Crystal & Symmetry & System & Method & Result \\
\hline
B1 O4 Ta1 (101) & I4₁/amd, tetragonal & terminated by BO over O & r2SCAN & displacement of surface oxygen atoms away from the middle of the slab -0.01 angstrom; displacement of surface boron atoms away from the middle of the slab -0.36 angstrom \\
Al1 La2 Pd3 Si4 (112) & P4̄m2, tetragonal & terminated by Pd over Si & r2SCAN & displacement of surface palladium atoms away from the middle of the slab -0.33 angstrom \\